Simulation summary

- orthorhombic HfZrN (Cmmm), (010)-oriented surface, film thickness 3.8 Å: GGA-PBE WF 3.55 eV
- orthorhombic NbTi$_{3}$O$_{8}$ (Cmmm), nitrogen incorporated on the oxygen sublattice (site 2 of 3), N doping level: 12.5%: GGA-PBEsol density of states within about 0.4 eV of the Fermi energy 0.000 states/eV per atom
- WGeSi (Cmcm), (001) surface, 4.6 Å film: LDA WF 4.85 eV
- orthorhombic ordered Si$_{0.5}$Sn$_{0.5}$ (Imm2), (010)-oriented surface, H-capped slab of thickness 7.4 Å: GGA-PBE E$_{vac}$ − E$_{CBM}$ 3.77 eV
- monoclinic ordered W$_{0.5}$Mo$_{0.5}$Se$_{1.5}$Te$_{0.5}$ (C2/m), sheet, layer count 2: HSE calculated VBM–CBM gap 1.44 eV
- tetragonal TiMoN (I4$_{1}$md), (110)-oriented surface, film thickness 4.4 Å: GGA-PBE (remark: doubtful: it includes the strain energy of another functional's geometry) surface energy per unit area 2.70 J/m2
- trigonal BGaAlSb$_{3}$ (P3m1), (11$\bar{2}$0)-oriented surface, film thickness 8.3 Å: SevenNet-0 (machine-learned potential) surface energy per unit area 0.24 J/m2
- rock-salt SnTe (Fm-3m), neutral Li interstitial, 32-atom cell, Sn-rich: GGA-PBEsol (remark: doubtful) E$_{f}$ -0.40 eV
- rock-salt scandium antimonide (Fm$\bar{3}$m), (001)-oriented surface, film thickness 11.8 Å: GGA-PBEsol density of states within about 0.2 eV of the Fermi energy 0.173 states/eV per atom
- aluminum nitride, cadmium incorporated on the aluminum sublattice, site fraction 1/36: r²SCAN net spin magnetization integrated over the cell 1 Bohr magnetons, maximum local spin moment 0.168 Bohr magnetons
- monoclinic ordered CaHf$_{0.5}$Zr$_{0.5}$Te$_{3}$ (P2$_{1}$/c): r²SCAN (remark: doubtful: it includes the strain energy of another functional's geometry) enthalpy of mixing ΔH$_{mix}$ from the Pnma end members CaHfTe$_{3}$ and CaZrTe$_{3}$ -0.492 meV/atom
- hexagonal vanadium disilicide, (0001)-oriented surface, film thickness 8.5 Å: GGA-PBEsol mean distance to the closest neighbouring atom 2.465 Å, film thickness (nucleus to nucleus) 6.426 Å, minimum nearest-neighbour distance 2.421 Å
- monoclinic FeNiB$_{2}$ (P2$_{1}$/m): GGA-PBEsol minimum nearest-neighbour distance 1.795 Å
- monoclinic Hf$_{3}$W$_{3}$C$_{5}$ (Cm), tantalum incorporated on the hafnium sublattice (site 1 of 2), Ta doping level: 11.1%: GGA-PBEsol density of states within about 0.4 eV of the Fermi energy 0.353 states/eV per atom
- orthorhombic aluminum monoxycarbide (Ima2), (100)-oriented surface, film thickness 7.9 Å: r²SCAN E$_{vac}$ − E$_{CBM}$ 4.35 eV
- 2H delafossite AuAlO$_{2}$, (10$\bar{1}$0)-oriented surface, film thickness 10.2 Å: HSE06@PBE calculated VBM–CBM gap 1.20 eV
- monoclinic ordered Zr$_{0.5}$Ti$_{0.5}$O$_{2}$ (Pc), (010)-oriented surface, film thickness 14.9 Å: GGA-PBEsol surface energy per unit area 1.15 J/m2
- tetragonal Ba$_{2}$CaPbTi$_{4}$O$_{12}$ (I4/mmm): MACE-MPA-0 (machine-learned potential) (remark: doubtful: the cell and its end members may not have kept one structure) enthalpy of mixing ΔH$_{mix}$ from the P4/mmm end members BaCaTi$_{2}$O$_{6}$ and BaPbTi$_{2}$O$_{6}$ 0.094 meV/atom
- trigonal Cd$_{2}$ZnTe$_{3}$ (P3m1), (11$\bar{2}$0)-oriented surface, film thickness 6.9 Å: HSE06@PBE E$_{vac}$ − E$_{CBM}$ 3.56 eV
- bcc tantalum, (111)-oriented surface, film thickness 4.7 Å: EAM (force field) surface energy per unit area 2.55 J/m2 [experiment: Ta (bcc, Im-3m): mean surface energy 2.9 J/m² (value for 0 K)]
- monoclinic Ta$_{5}$NbC$_{6}$ (C2/m), (100)-oriented surface, film thickness 9.4 Å: GGA-PBEsol surface energy per unit area 3.62 J/m2
- monoclinic ordered Zr$_{0.5}$Ti$_{0.5}$Se$_{1.5}$Te$_{0.5}$ (Pm), sheet, layer count 5: PBE+D3(BJ) mean distance to the closest neighbouring atom 2.618 Å, thickness d from the bottommost to the topmost atom 28.24 Å, average spacing between adjacent layers 6.180 Å
- orthorhombic Mg$_{5}$ZnO$_{6}$ (Amm2), neutral magnesium vacancy defect (site 2 of 5), 48 atoms per supercell: r²SCAN (remark: doubtful: the moment doesn't fit the electron count, so bands are partly filled on this k-mesh) calculated largest energy gap near the Fermi level 3.207 eV, calculated E$_{LUMO}$ − E$_{HOMO}$ 0.000 eV
- monoclinic cobalt diphosphide (P2$_{1}$/c), (100)-oriented surface, film thickness 10.1 Å: r2SCAN0 (remark: doubtful: the step to a band edge, which was taken from another method's bands, may not hold here) ionization potential (IP) 6.13 eV
- Ag$_{3}$Sn, (100) film, ca. 7 Å thick, outermost silver exchanged for copper: GGA-PBE WF 4.34 eV
- trigonal GaAl$_{2}$P$_{2}$Sb (P3m1), neutral antisite antimony on the gallium sublattice, 24 atoms per supercell: GGA-PBEsol average outward displacement of the defect's nearest neighbors 0.212 Å, largest host-atom relaxation distance 0.272 Å
- tetragonal AgCuIn$_{4}$ (I422), (100)-oriented surface, film thickness 13.5 Å: PET-OMAD-S (machine-learned potential) surface energy per unit area 0.68 J/m2
- HfZrO4 (P21/c), (001) surface, 10.7 Å film: GGA-PBE (remark: doubtful: it includes the strain energy of another functional's geometry) surface energy per unit area 1.32 J/m2
- zinc-blende gallium nitride (F$\bar{4}$3m), (110)-oriented surface, film thickness 6.4 Å: GGA-PBEsol (remark: doubtful: it includes the strain energy of another functional's geometry) surface energy per unit area 1.99 J/m2
- rhombohedral Hf$_{2}$CN (R$\bar{3}$m), (10$\bar{1}$0)-oriented surface, film thickness 4.6 Å: GGA-PBEsol WF 4.55 eV
- rhombohedral KYS$_{2}$ (R$\bar{3}$m), (11$\bar{2}$0)-oriented surface, film thickness 10.1 Å: GGA-PBEsol ionization potential (IP) 4.48 eV
- monoclinic HfGeSi$_{4}$N$_{8}$ (Pm): MACE-MPA-0 (machine-learned potential) formation enthalpy -0.94 eV atom⁻¹